{"compound": "amorphous SiO2 with 4.1 OH/nm²", "system": "band of the antisymmetric C-H stretch of CH3 bonded to C (4 modes per cell) at the reacting site after the step O-H* + O-Hf(NEtMe)3* → (O)2Hf(NEtMe)2* + HNEtMe (earlier: Hf(NEtMe)4 binds at O-H and loses NEtMe as HNEtMe), 1.5 nm² cell", "method": "r2SCAN+rVV10", "remark": "one small patch, and a learned potential made the glass; the product may have lower forms", "avg. bond length (stretching bonds) [Å]": 1.093, "axial component of the bond's Cartesian interatomic force constant [eV/Å²]": 29.9}